Simulation summary

compound & symmetry & system & functional & remark & H2 dissociated-state energy with the fragments next to each other (r2SCAN meta-GGA) [eV] \\
\hline
SrAg8Al4(100) surface & I4/mmm & - & r2SCAN & on the SrAg4 side of (100), next to Ag and Sr & -0.56 \\
SmAuGe(10-12) surface & P6_3mc & - & r2SCAN & on the Au side of (10−12), next to Au and Sm & -0.73 \\
Sr20Ta8O39(001) surface & P1 & - & r2SCAN & on the SrO side of (001), next to O, Sr and Ta & 0.06 \\
Lu4InN3 & P63/mmc & (0001) surface & r2SCAN & on the Lu side of (0001), next to Lu & -2.43 \\
rock-salt scandium arsenide(100) surface & - & - & r2SCAN & on (100), next to As and Sc & 2.03 \\
TmMg7 & I4/mmm & (001) surface & r2SCAN & on the first side of (001), next to Mg & -0.11 \\
ZrRhGe & Pnma & (101) surface & r2SCAN & on (101), next to Rh and Zr & -1.78 \\
plutonium disilicide (PuSi2) & P6/mmm & (10-11) face & r2SCAN & on (10−11), next to Pu and Si & -0.24 \\
anti-Th3P4-type Gd4Bi3(310) surface & - & - & r2SCAN & on the GdBi side of (310), next to Gd & -1.02 \\
Li6V2O7 & C2/c & (010) surface & r2SCAN & on (010), next to O and V & -1.64 \\
NdDy & R3m & (0001) surface & r2SCAN & on the first side of (0001), next to Nd & -1.65 \\
Gd2Al3Si4(101) surface & Cmce & - & r2SCAN & on (101), next to Al, Gd and Si & -0.75 \\
BaCdTl3(112) surface & I4mm & - & r2SCAN & on the Tl side of (112), next to Ba, Cd and Tl & 0.31 \\
Mo2Ni6P3 & Pmmn & (010) surface & r2SCAN & on the Ni side of (010), next to Mo and Ni & -1.78 \\
MgIrO4(110) surface & P2/c & - & r2SCAN & on (110), next to O & -2.94 \\
MnP-type iridium monosilicide(011) surface & - & - & r2SCAN & on (011), next to Ir & -0.24 \\
V2GaN MAX phase(10-10) surface & - & - & r2SCAN & on (10−10), next to Ga and V & -0.50 \\
Mg7Pd2Ga2(11-1) surface & C2/m & - & r2SCAN & on (11−1), next to Mg and Pd & -0.53 \\
Sr2Ta5O9(001) surface & P4/mmm & - & r2SCAN & on the Sr side of (001), next to Ta & -2.43 \\
YMg4Ga2 & Cmmm & (131) surface & r2SCAN & on (131), next to Ga, Mg and Y & -0.57 \\
Gd4Ni3C5(201) surface & C2/m & - & r2SCAN & on (201), next to Gd and Ni & -1.07 \\
Sr3Ni2O6(001) surface & I4/mmm & - & r2SCAN & on (001), next to O & -2.68 \\
HfMoNi6(001) surface & Pmm2 & - & r2SCAN & on the second side of (001), next to Hf and Ni & -1.45 \\
YNi2Si2 & I4/mmm & (103) surface & r2SCAN & on (103), next to Ni, Si and Y & -0.17 \\